{"compound": "freestanding (011)-oriented ZrO2 thin film 5 cation layers thick, cut from the ferroelectric orthorhombic Pca2_1 phase", "system": "polar axis c, bare", "method": "HSE06 on r2SCAN+rVV10 geometries", "remark": "not checked against measurements; it may have no barrier to the lower form; only metastable", "vacuum level of the positively polarized surface relative to the negatively polarized surface [eV]": -1.43}